Calculated properties

Experiment gives ZrO2 (phase not stated) a formation enthalpy of -1090 kJ/mol (298 K). According to HSE06 hybrid DFT, anatase-type ZrO2 (I41/amd) has an E_f of -3.6 eV atom⁻¹. According to PET-MAD-S 1.6 (machine-learned potential), rocksalt indium monophosphide (Fm-3m) (under biaxial strain of -1.5% in the (001) plane) has a strain-induced change in total energy of 5.488 meV/atom and an average in-plane stress (σxx + σyy)/2 (tensile > 0) of -2.925 GPa.